We ran r2SCAN on HSE06 geometries on a Na-on-Hf substitution in m-hafnium oxide (charge -2, spin 1/2, about C1 symmetry, nucleus: Hf with 7 O at 1.98 to 2.28 Å, 4.68 Å from the atom with the most spin) (remark: this charge is never the stable one) and found that its net spin on the atom (in its Voronoi cell) is 0.001 electrons.
We ran HSE06 hybrid DFT on interstitial Zr in diamond cubic silicon (charge +1, spin 3/2, about Td symmetry, nucleus: Si with 4 Si at 2.32 to 2.35 Å, 4.84 Å from the atom with the most spin, mean of 4 alike) and found that its net spin on the atom (in its Voronoi cell) is 0.016 electrons, its net s spin on the atom (in its PAW sphere) is 0.003 electrons, its net p spin on the atom (in its PAW sphere) is 0.001 electrons and its net d spin on the atom (in its PAW sphere) is 0.002 electrons.
When a La-on-Zr substitution in baddeleyite (zirconia) (charge +1, spin 1, about C1 symmetry, nucleus: La with 7 O at 2.32 to 2.42 Å, part of the defect, 2.35 Å from the atom with the most spin) is calculated with DD-PBE0 on HSE06 geometries (remark: a lower, rearranged state exists), the net spin on the atom (in its Voronoi cell) is 0.037 electrons.
We ran DD-PBE0 on HSE06 geometries on a Ta-on-Si substitution in beta-silicon nitride (P6$_{3}$/m, no. 176) (charge 0, spin 1/2, about Cs symmetry, nucleus: Si with 4 N at 1.69 to 1.77 Å, 2.97 Å from the atom with the most spin) and found that its net spin on the atom (in its Voronoi cell) is 0.011 electrons.
When Cu on Si's site in 4H-SiC (P63mc) (4H polytype, charge -2, spin 1/2, on the hexagonal site of Si, about Cs symmetry, nucleus: Si with 4 C at 1.82 to 1.90 Å, 3.08 Å from the atom with the most spin, mean of 4 alike) is calculated with HSE06 hybrid DFT, the net spin on the atom (in its Voronoi cell) is 0.002 electrons, the net s spin on the atom (in its PAW sphere) is -0.001 electrons, the net p spin on the atom (in its PAW sphere) is -0.002 electrons and the net d spin on the atom (in its PAW sphere) is 0.003 electrons.
When a pair made of a F-on-O substitution and a N vacancy defect in sinoite (disilicon dinitride oxide) (charge -1, spin 1/2, about C1 symmetry, nucleus: Si with 1 F at 1.68 Å, 2 N at 1.82 Å and 1 Si at 2.51 Å, with the most spin) is calculated with DD-PBE0 on HSE06 geometries, the net spin on the atom (in its Voronoi cell) is 0.298 electrons.
We ran HSE06 hybrid DFT on a pair made of a B-on-Si substitution and a N-on-O substitution in quartz (silica) (P3$_{2}$21, no. 154) (charge -1, spin 1/2, about C1 symmetry, nucleus: Si with 3 O at 1.63 Å and 1 N at 1.69 Å, 1.69 Å from the atom with the most spin) and found that its net spin on the atom (in its Voronoi cell) is 0.023 electrons, its net s spin on the atom (in its PAW sphere) is -0.005 electrons, its net p spin on the atom (in its PAW sphere) is -0.002 electrons and its net d spin on the atom (in its PAW sphere) is 0.013 electrons.
When Al on Zr's site in HfZrO4 (Pc) (polar orthorhombic phase, Hf and Zr in alternate (001) planes, charge +1, spin 1, about C1 symmetry, nucleus: O with 1 Al at 1.93 Å, 2 Hf at 2.13 to 2.42 Å and 1 Zr at 2.32 Å, 2.7 Å from the atom with the most spin) is calculated with r2SCAN on HSE06 geometries (remark: a lower, rearranged state exists), the net spin on the atom (in its Voronoi cell) is 0.052 electrons.
When B on Ge's site next to a vacancy of Si in zinc-blende SiGe (F-43m) (an ordered alloy, charge 0, spin 1/2, about Cs symmetry, nucleus: Si with 4 Ge at 2.40 to 2.41 Å, 6.08 Å from the atom with the most spin, mean of 2 alike) is calculated with HSE06 hybrid DFT, the net spin on the atom (in its Voronoi cell) is 0.020 electrons, the net s spin on the atom (in its PAW sphere) is 0.001 electrons and the net p spin on the atom (in its PAW sphere) is 0.007 electrons.